DFT results

Formula; Space group; Method; Result
rhombohedral La2Rh3Al; R-3m; optB88-vdW; theoretical band gap 0.00 eV
orthorhombic HgAs2; Fmmm; DFT-PBEsol; "density 8.790 g/cm³; mean distance to the nearest neighbour 2.704 Å; lattice constant a 3.387 Å; lattice constant b 5.155 Å; lattice constant c 15.17 Å; mean distance from the As site to its first shell of neighbours 2.514 Å"